Calculated properties

formula & method & remark & thermodynamic threshold (T = 0 K) [eV] \\
\hline
gas-phase ion-pair dissociation e⁻ + HfOF → HfO⁺ + F⁻ + e⁻ & PBE0-D3(BJ)//ωB97X-D3(BJ) & not checked against measurements & 10.40 \\